Calculated properties

pristine Ru(0001), tetraisopropoxohafnium adsorbed on a full inhibitor layer of (dimethylamino)trimethylsilane (bound by SiMe3(NMe2) → SiC5H14N* + ½ H2; 1.9 per nm²), less one molecule per cell,, 1.57 nm² supercell
functional: r2SCAN+rVV10
shortest distance from the molecule's O to the surface's Ru: 2.12 Å
shortest distance from the molecule's Hf to the surface's Ru: 2.81 Å
height of the precursor's Hf above the undisturbed layer's top heavy atom: -2.0 Å
net Bader charge of the adsorbed molecule: -0.23 e

F₂/a-Si₃N₄ (4.3 NH₂ nm⁻², 4.3 NH nm⁻²), coverage 0.86 per nm², reacted: split into 2 × F (on Si), 1 F-F bond opened
functional: r2SCAN+rVV10
remark: one small patch, and a learned potential made the glass; the surface is metastable, as it has a lower form
shortest bond from adsorbate F to surface Si: 1.61 Å

Si(100)(2×1)-H, one H atop each dimer atom, etch step (*Si)2(*SiH)SiH + HBr(g) → (*Si)2SiHBr + *SiH2 (HBr breaking the Si-Si dimer bond), 1.18 nm² surface cell
functional: transition-state theory on r2SCAN+rVV10
remark: this method missed its lab check on barriers
log10 of the rate of crossing the barrier in s⁻¹ (from the gas at 1 Torr, per free site, 25 °C): -13.8
log10 of the rate of crossing the barrier in s⁻¹ (from the gas at 1 Torr, per free site, 250 °C): -6.6
log10 of the rate of crossing the barrier in s⁻¹ (from the gas at 1 Torr, per free site, 600 °C): -2.6
log10 of the rate constant of crossing the barrier in s⁻¹ (from the adsorbed state, 25 °C): -7.2

amorphous InGaZnO₄ cooled from the melt at 3 K/ps, O atom (bonded to 1 In, 1 Ga and 2 Zn at 1.83 to 2.17 Å), defect-free, melt-quenched sample 2
functional: LAK on r2SCAN geometries
remark: such values missed their lab check; a learned potential made the glass
quadrupole coupling C_Q of ¹⁷O: 3.00 MHz